Calculations on ordered AlAs0.75Sb0.25 (Cm, No. 8) (biaxially strained by -0.5% in the (010) plane) with PBEsol yield an electron effective mass of 0.11 m₀.
With PBEsol, we obtain for hafnium germanate (HfGeO4) (Pmn2_1, No. 31) (in the unit cell of HfTiO4) an electron effective mass of 0.66 m₀.
With GLLB-SC, we obtain for ScGa2AlN4 (P-42m, No. 111) (biaxially strained by +1% in the (001) plane) an electron effective mass of 0.27 m₀.
With LAK, we obtain for Ge3C5 (P-43m, No. 215) an electron effective mass of 0.31 m₀.
With revPBE, we obtain for aluminum orthoniobate (AlNbO4) (P-4m2, No. 115) (remark: doubtful) an electron effective mass of 0.73 m₀.
With PBEsol, we obtain for Cd2ZnS3 (I-4m2, No. 119) (uniaxial [100] strain of +1%) an electron effective mass of 0.13 m₀.
Calculations on wurtzite carborundum (+1.5% shear, axes [1-100] and [0001]) with GFN1-xTB (tight binding) yield an electron effective mass of 0.55 m₀. As measured, unstrained SiC (phase not stated) has an electron mass of 0.6 m_e.
Calculations on ScTlS2 (P6_3/mmc, No. 194) with PBE (remark: doubtful) yield an electron effective mass of 1.51 m₀.